Within rev-vdW-DF2, the band of the symmetric C-H stretch of CH3 bonded to O (one mode per cell) at the reacting site after the step O-H* + Hf(MeCp)2Me(OMe) → O-Hf(MeCp)2(OMe)* + CH4 on α-cristobalite SiO2(101) with a single-silanol density of 4.9 nm⁻² (1.6 nm² surface cell) (remark: the product may have lower forms) is found to have an avg. bond length (stretching bonds) of 1.105 angstrom.
The band of the Sn-Si stretch of SiH2 bonded to Cl and Sn (one mode per cell) at the reacting site after the step SiH2Cl2(g) → SiH2Cl* + Cl* (at the two atoms of one dimer (bare Si and bare Sn)) on Si (001) (2×1 phase, H-capped elsewhere) (2.4 nm² surface cell) was studied in GGA-PBEsol (remark: the product may have lower forms), where its avg. bond length (stretching bonds) equals 2.568 angstrom.